First-principles data

* wurtzite BeO [P63mc], (10-10) surface: r²SCAN+rVV10 E_surf 1.78 J/m^2
* Ru (substrate)/Co3/Re2 (cap): Quantum ESPRESSO (ultrasoft) E_vac − EF 5.36 eV, ideal work of separation of the cap layer 5.39 J/m^2
* SiC: 4H-SiC with 1 C, 1 N and 1 O added, and 2 Si removed, structure 39e164: our DFT code (PBEsol) relative energy (starting structure = 0) -0.16 eV
* (111) ThRu2B2 surface [Fddd, no. 70]: r²SCAN E_surf 1.93 J/m^2